{"compound": "HfZrIr2As2", "space_group": "Pm", "method": "DFT-r2SCAN", "average electron effective mass [m_0]": 0.08}
{"compound": "La3Fe4CmO12", "space_group": "Pm", "method": "r2SCAN+U", "average electron effective mass [m_0]": 12.00}
{"compound": "Ba2NpO4", "space_group": "I4/mmm", "method": "DFT-r2SCAN", "average electron effective mass [m_0]": 1.20}
{"compound": "KAgCO3", "space_group": "Pcca", "method": "DFT-r2SCAN", "average electron effective mass [m_0]": 2.50}
{"compound": "SrCa7Mn6Ti2O24", "space_group": "Amm2", "method": "r2SCAN+U", "average electron effective mass [m_0]": 0.56}
{"compound": "BCl3", "space_group": "P63/m", "method": "r2SCAN+rVV10", "average electron effective mass [m_0]": 2.50}
{"compound": "LiIrCdH6", "space_group": "F-43m", "method": "DFT-r2SCAN", "average electron effective mass [m_0]": 0.56}
{"compound": "La2SiO4(CN2)", "space_group": "P21/c", "method": "DFT-r2SCAN", "average electron effective mass [m_0]": 24.00}
{"compound": "Ca4MgSe5", "space_group": "R-3m", "method": "r2SCAN+rVV10", "average electron effective mass [m_0]": 0.45}
{"compound": "NaTaN2", "space_group": "R-3m", "method": "DFT-r2SCAN", "average electron effective mass [m_0]": 0.67}
{"compound": "CoSiO3", "space_group": "Pbca", "method": "r2SCAN+U", "average electron effective mass [m_0]": 38.00}
{"compound": "Sr2PuS4", "space_group": "Pbam", "method": "r2SCAN+rVV10", "average electron effective mass [m_0]": 3.50}
{"compound": "Sr2BeGe2O7", "space_group": "P-421m", "method": "DFT-r2SCAN", "average electron effective mass [m_0]": 0.45}
{"compound": "Hf2ON2", "space_group": "P1", "method": "DFT-r2SCAN", "average electron effective mass [m_0]": 0.65}
{"compound": "Cs3TcN3", "space_group": "C2/m", "method": "r2SCAN+rVV10", "average electron effective mass [m_0]": 0.84}
{"compound": "Ca6FeN5", "space_group": "P63/mcm", "method": "DFT-r2SCAN", "average electron effective mass [m_0]": 3.60}
{"compound": "Cd(NH3)2B6O10N2H6", "space_group": "Fdd2", "method": "r2SCAN+rVV10", "average electron effective mass [m_0]": 0.57}
{"compound": "Na2Li(NH2)3", "space_group": "P42/m", "method": "DFT-r2SCAN", "average electron effective mass [m_0]": 0.48}
{"compound": "Ba(SeH)F", "space_group": "Amm2", "method": "DFT-r2SCAN", "average electron effective mass [m_0]": 0.47}
{"compound": "SrLaPSe", "space_group": "R3m", "method": "r2SCAN+rVV10", "average electron effective mass [m_0]": 0.40}
{"compound": "Li3Ce3USe8", "space_group": "R-3m", "method": "r2SCAN+rVV10", "average electron effective mass [m_0]": 6.10}
{"compound": "AuTc(PO4)2", "space_group": "P-1", "method": "DFT-r2SCAN", "average electron effective mass [m_0]": 5.60}
{"compound": "CaZnPF", "space_group": "P4/nmm", "method": "DFT-r2SCAN", "average electron effective mass [m_0]": 0.29}
{"compound": "BaFe2Nb2O9", "space_group": "Fmm2", "method": "r2SCAN+U", "average electron effective mass [m_0]": 4.80}
{"compound": "Ba2Ru3O9(OH)", "space_group": "P212121", "method": "DFT-r2SCAN", "average electron effective mass [m_0]": 1.80}
{"compound": "Li10N3At", "space_group": "P-6m2", "method": "DFT-r2SCAN", "average electron effective mass [m_0]": 0.38}
{"compound": "Cs3Ge2Br3Cl4", "space_group": "Imm2", "method": "r2SCAN+rVV10", "average electron effective mass [m_0]": 0.19}
{"compound": "FrAgAu2S2", "space_group": "C2/m", "method": "r2SCAN+rVV10", "average electron effective mass [m_0]": 0.35}
{"compound": "Ca3SiN3H", "space_group": "C2/c", "method": "DFT-r2SCAN", "average electron effective mass [m_0]": 1.60}
{"compound": "BaCaAs2", "space_group": "P-6m2", "method": "r2SCAN+rVV10", "average electron effective mass [m_0]": 0.24}
{"compound": "Cs6MgBr8", "space_group": "Fm-3m", "method": "r2SCAN+rVV10", "average electron effective mass [m_0]": 0.49}
{"compound": "C18H20N4O8", "space_group": "P-1", "method": "r2SCAN+rVV10", "average electron effective mass [m_0]": 3.20}